{"formula": "ScGeSbO6", "sg": "No. 150", "xc": "r2SCAN", "mass density [g/cm³]": 5.68, "decomposition energy ΔE_d (compound minus competing phases) [meV per atom]": -12, "cohesive energy E_c [eV atom⁻¹]": 5.38}
{"formula": "SrTiTeO6(11-22) slab", "sg": "No. 149", "case": "against: Si", "xc": "band alignment (HSE06, as a correction to r2SCAN+rVV10)", "ΔE_c vs Si (HSE06) [eV]": 0.64, "hole barrier Φ_h from Si at the HSE06 level [eV]": 2.54, "HSE06 carrier barrier min(ΔE_c, ΔE_v) from Si [eV]": 0.64}
{"formula": "BaAgScTe3", "sg": "No. 62", "xc": "the study of doping limits (r2SCAN+rVV10, against HSE06's band edges)", "p-type doping limit relative to the valence band maximum [eV]": -0.57, "CBM energy minus n-type Fermi-level pinning energy [eV]": 0.19}
{"formula": "WS2, doped with 10^19.8 cm⁻³ Ta, grown at 1100 °C with anion share 0.3", "xc": "HSE06 defect energies with mass action", "base-10 logarithm of the hole concentration per cm³": 18.63, "dopant supersaturation [eV]": -0.771}